one-shot HSE06 on r2SCAN+rVV10 orbitals and geometries run on substrate-free film of 6 cation layers cut parallel to (10-10) from a wurtzite-type AlN crystal (P63mc), 3×2 cell with bare faces: 1 Sc substituted for Al, 92 Å² cell, dopant layer = 2nd cation layer from the surface (remark: not checked against measurements) finished: solution energy (taking up rock-salt ScN and giving off wurtzite AlN) = 1.119 eV per Sc
LDA on r2SCAN+rVV10 geometries run on a free-standing (101) film of 6 cation layers cut from tetragonal (P42/nmc) Hf0.5Zr0.5O2, indexed on a 3.6 × 3.6 × 5.2 Å cell, Hf and Zr in alternate planes, bare, doped with 2 Sc for Hf and 1 O vacancy per 45 Å² cell, dopants in the middle layers (remark: not checked against measurements; the doped film is only metastable; includes a rearrangement of a face) finished: solution energy of Sc taking up bixbyite Sc2O3 and giving off monoclinic HfO2 = 0.442 eV per Sc, absolute change in vacuum-level offset upon doping = 0.32 eV
r2SCAN+rVV10 run on unsupported 6-cation-layer HfO2 (001) slab cleaved from the monoclinic P21/c phase, 2×1 in-plane supercell, bare slab, 2 Sc replacing Hf plus 1 O vacancy in a 53 Å² cell, dopants in the topmost cation layer (remark: not checked against measurements) finished: solution energy of Sc taking up bixbyite Sc2O3 and giving off monoclinic HfO2 = -0.166 eV per Sc, change in E_vac(dopant side) − E_vac(far side) due to doping = -0.26 eV